DFT results

Within r²SCAN+U, triclinic NaCuMn2F8 (No. 2) is found to have a formation enthalpy of -2.7 eV per atom.
CsLiWO4 (I-4) was studied in r²SCAN+rVV10, where its formation enthalpy equals -2.4 eV per atom.
monoclinic Na8Cr7WO16 (No. 10) was studied in r²SCAN+U, where its formation enthalpy equals -2.2 eV per atom.
Within DFT (PBE), TaNiP2 (Pnma) is found to have a formation enthalpy of -0.7 eV per atom.
PbLaO2Cl (Cmcm) was studied in r²SCAN+rVV10, where its formation enthalpy equals -2.6 eV per atom.
Within r²SCAN+rVV10, Ba3Al3C16 (P6/mmm) is found to have a formation enthalpy of -0.1 eV per atom.
Within r²SCAN+D4, trigonal Mo3SbTe5 (No. 164) is found to have a formation enthalpy of 0.1 eV per atom.
Within r2SCAN meta-GGA, triclinic LiMoSe2 (No. 2) is found to have a formation enthalpy of -0.9 eV per atom.
Within r2SCAN meta-GGA, rhombohedral Li7Zn13 (No. 146) (nonmagnetic calculation) is found to have a formation enthalpy of -0.1 eV per atom.
tetragonal lead(II) fluoride (No. 136) was studied in r²SCAN+rVV10, where its formation enthalpy equals -2.5 eV per atom. In the lab, PbF2 (phase not stated) shows a formation enthalpy of -664 kJ/mol (298 K).
monoclinic Ca2RhOsO6 (No. 14) was studied in r2SCAN meta-GGA, where its formation enthalpy equals -2.0 eV per atom.
Within DFT (PBE), orthorhombic U2IrGa3 (No. 51) is found to have a formation enthalpy of -0.3 eV per atom.
Within HSEsol, orthorhombic Cs2RbI3 (No. 71) is found to have a formation enthalpy of -1.7 eV per atom.
Within DFT (PBE), monoclinic lithium metavanadate (No. 15) is found to have a formation enthalpy of -2.4 eV per atom.
Within r2SCAN meta-GGA, orthorhombic thorium heptaphosphide (No. 19) is found to have a formation enthalpy of -0.5 eV per atom.
Mg2FeCoSi2 (Pmc21) was studied in r2SCAN meta-GGA, where its formation enthalpy equals -0.2 eV per atom.
Within r2SCAN meta-GGA, orthorhombic dicalcium ruthenate (No. 64) is found to have a formation enthalpy of -2.4 eV per atom.
Within r2SCAN meta-GGA, hexagonal Ta2Ni3Si (No. 194) (nonmagnetic calculation) is found to have a formation enthalpy of -0.5 eV per atom.
Within HSE06+D3, claudetite II (As2O3) (P21/c) is found to have a formation enthalpy of -1.2 eV per atom. Experimentally, it has a formation enthalpy of -1.36 eV/atom (monoclinic, 298 K).
cubic Ta2O3Br4 (No. 214) was studied in r2SCAN meta-GGA, where its formation enthalpy equals -2.0 eV per atom.
monoclinic FeAl3O6 (No. 8) was studied in r²SCAN+U, where its formation enthalpy equals -2.9 eV per atom.
hexagonal TiTaB4 (No. 191) was studied in DFT (PBE), where its formation enthalpy equals -0.9 eV per atom.
Within DFT (PBE), HfB (R-3m) is found to have a formation enthalpy of -0.7 eV per atom. Experimentally, HfB (phase not stated) has a formation enthalpy of -47 kcal/mol (298 K).
Within r2SCAN meta-GGA, cubic Zr3Ir2Si (No. 227) is found to have a formation enthalpy of -0.9 eV per atom.